First-principles data

| Compound | Space group | Case | Theory | Result |
|---|---|---|---|---|
| MoO3 | Cmcm | +3% biaxial strain in the (010) plane | rev-vdW-DF2 | maximum first-shell Mo–neighbour separation r_max 1.678 angstrom; relative change in the (010) interplanar spacing -3.478 % |
| molybdenum tungsten oxide MoW2O9 | Cmmm, orthorhombic | +3% uniaxial strain parallel to [001] | r2SCAN meta-GGA | maximum first-shell Mo–neighbour separation r_max 1.954 angstrom; average transverse strain -0.208 % |
| molybdenum rhenium sulfide Mo3ReS8 | Pmm2, orthorhombic | - | r2SCAN+D3(BJ) | maximum first-shell Mo–neighbour separation r_max 2.441 angstrom |
| ordered W0.5Mo0.5SSe | Pm, monoclinic | (001) in-plane biaxial strain of +1.5% | PBE+D3(BJ) | maximum first-shell Mo–neighbour separation r_max 2.533 angstrom; relative change in the (001) interplanar spacing -0.828 % |